Calculated properties

We ran PET-OMat-S (machine-learned potential) on a neutral N interstitial in Nb [I4/mmm] (under +1.5% of biaxial strain in the (001) plane, 32-atom cell, from the pure elements) and found that its formation energy is -2.25 eV.
We ran PBE+D3(BJ) on a neutral Se vacancy (site 1 of 3) in Nb2Se3Te [P3m1] (under +1% of biaxial strain in the (0001) plane, 24-atom cell, from the pure elements) and found that its formation energy is 2.70 eV.
When the neutral Te vacancy (V_{Te}) (site 2 of 2) in ordered TlGaSe0.5Te1.5 [No. 42] (32-atom supercell, referenced to the pure elements) is calculated with PET-MAD-S 1.6 (machine-learned potential), the formation energy is 2.29 eV.
We ran rev-vdW-DF2 on a neutral S vacancy (site 5 of 7) in TaW3S7Se [P3m1] (36-atom cell, from the pure elements) (remark: doubtful: it includes the strain energy of another functional's geometry) and found that its formation energy is 3.61 eV.
When a neutral interstitial O atom (O_{i}) in molybdenum (54-atom supercell, referenced to the pure elements) is calculated with optB88-vdW (remark: doubtful: it includes the strain energy of another functional's geometry), the formation energy is 0.02 eV.
When the neutral C vacancy (V_{C}) (site 3 of 4) in MoSi3C4 [No. 156] (32-atom supercell, referenced to the pure elements) is calculated with PBEsol, the formation energy is 0.88 eV.
We ran LDA on the neutral S vacancy (V_{S}) in demicheleite-(Cl) (bismuth sulfide chloride) (24-atom supercell, referenced to the pure elements) (remark: doubtful: it includes the strain energy of another functional's geometry) and found that its formation energy is 1.74 eV.
We ran PBE on the neutral N vacancy (V_{N}) (4-fold site) in YMo4N5 (yttrium molybdenum nitride) [No. 123] (30-atom supercell, referenced to the pure elements) (remark: doubtful: it includes the strain energy of another functional's geometry) and found that its formation energy is 2.26 eV.
We ran PET-OMat-S (machine-learned potential) on the neutral Si vacancy (V_{Si}) (next to 4 Si) in Si3CSn2 [No. 156] (24-atom supercell, referenced to the pure elements) and found that its formation energy is 0.45 eV.
We ran SevenNet-0 (machine-learned potential) on the neutral Cu vacancy (V_{Cu}) (site 2 of 2) in copper(I) oxide [No. 67] (24-atom supercell at +2.4% equibiaxial strain parallel to (110), O-rich growth conditions) and found that its formation energy is -0.28 eV.
When the neutral Nb vacancy (V_{Nb}) in NbWSe4 (niobium tungsten selenide) [No. 187] (24-atom supercell, referenced to the pure elements) is calculated with rev-vdW-DF2, the formation energy is 4.08 eV.
We ran PBE+D3(BJ) on neutral antisite In on the Ga sublattice (In_{Ga}) (site 7 of 7) in ordered In0.125Ga0.875Se [No. 156] (48-atom supercell, referenced to the pure elements) and found that its formation energy is 0.23 eV.
We ran WC on a neutral Ta interstitial (Ta_{i}) in tantalum monocarbide [No. 156] (C-rich limit, 30-atom supercell) (remark: doubtful: it includes the strain energy of another functional's geometry) and found that its formation energy is 0.84 eV.
When the neutral Ti vacancy (V_{Ti}) in ordered Hf0.5ZrTi0.5N [No. 38] (24-atom supercell, referenced to the pure elements) is calculated with PBE, the formation energy is 3.37 eV.
We ran PBE on a neutral O interstitial in wurtzite AlN [P63mc] (36-atom cell, Al-rich) and found that its formation energy is 1.41 eV.
When the neutral Ge vacancy (V_{Ge}) (site 4 of 5) in Sn6Ge5Si [No. 1] (24-atom supercell, referenced to the pure elements) is calculated with r²SCAN+rVV10 (remark: doubtful: it includes the strain energy of another functional's geometry), the formation energy is 2.57 eV.